Q: What does HSE06 give for Ca-doped polar orthorhombic HfO2 (Pca2₁) with Ca on 6.25% of cation sites and charge-compensating vacancies on 3.12% of O sites (stress-free, one quasi-random Hf30Ca2O62 cell) (remark: not checked against measurements)?
A: The calculated energy gap (counting any defect levels) is 5.2 eV.